DFT results

With HSE06, we obtain for Al3Nb2Rh (P63/mmc) a bulk modulus of 178 GPa.